[the study of a defect in HSE06 (with r²SCAN's lattice and size correction)] Be2Ge2As3P (C2, #5), S_As: deepest defect transition level measured from the nearer of the VBM and CBM (HSE06) = 0.13 eV, S donor level below the conduction band minimum (HSE06) = 0.13 eV